First-principles data

compound  theory  remark  result
one Fe atom on defect-free freestanding single-layer 1T-PtSe₂  HSE06+rVV10 on r2SCAN+rVV10 geometries  not checked against measurements; may not be converged  through-plane migration barrier across the sheet from the deepest site 0.81 eV
single manganese adatom on suspended monolayer GaSe without defects  HSE06+rVV10 on r2SCAN+rVV10 geometries  not checked against measurements  through-plane migration barrier across the sheet from the deepest site 1.06 eV
single N atom on freestanding pristine hexagonal 2L-SiO₂  r2SCAN+rVV10  r2SCAN+rVV10 missed the one such barrier measured; the atom probably desorbs more easily than it passes; a lower state that displaces an atom of the sheet isn't counted  barrier to pass through the sheet from its deepest site 0.45 eV
Nb adatom on free-standing DV-graphene with 4 rim C atoms exchanged for O  r2SCAN+rVV10  not checked against measurements; leaving the opening costs more; a lower state that displaces an atom of the sheet isn't counted  through-plane migration barrier across the sheet from the deepest site 1.28 eV